Computed values

Compound  Space group  Case  Theory  Remark  Result
Ni2 Si1  Pnma  tungsten replacing nickel, Ni (4c), 1NN: Si, 2.32 Å  r²SCAN  not checked against measurements  relative formation energy of W (most stable site = 0) under extreme Ni-rich conditions, at which a native defect forms at no energy cost 0.29 eV; relative formation energy of W (most stable site = 0) under extreme Si-rich conditions, at which a native defect forms at no energy cost 0.00 eV; formation energy above that of the most favorable W site, for chemical potentials at the middle of their allowed range 0.00 eV
NiSi2  Fm-3m  W on Si's site  r²SCAN  not checked against measurements; the real crystal may never be dilute in its defects  relative formation energy of W (most stable site = 0) under extreme Ni-rich conditions, at which a native defect forms at no energy cost 0.56 eV; relative formation energy of W (most stable site = 0) under extreme Si-rich conditions, at which a native defect forms at no energy cost 2.81 eV; formation energy above that of the most favorable W site, for chemical potentials at the middle of their allowed range 1.69 eV
Al3 Ru2  I4/mmm  tungsten replacing aluminum, aluminum site, Wyckoff 2a  r²SCAN  not checked against measurements  relative formation energy of W (most stable site = 0) under extreme Ru-rich conditions, at which a native defect forms at no energy cost 0.00 eV; relative formation energy of W (most stable site = 0) under extreme Al-rich conditions, at which a native defect forms at no energy cost 0.00 eV; formation energy above that of the most favorable W site, for chemical potentials at the middle of their allowed range 0.00 eV
Al3Nb  I4/mmm  W on Al's site, the 4d Al site, D022 structure  GGA-PBEsol  not checked against measurements  relative formation energy of W (most stable site = 0) under extreme Al-rich conditions, at which a native defect forms at no energy cost 4.17 eV; relative formation energy of W (most stable site = 0) under extreme Nb-rich conditions, at which a native defect forms at no energy cost 0.16 eV; formation energy above that of the most favorable W site, for chemical potentials at the middle of their allowed range 2.12 eV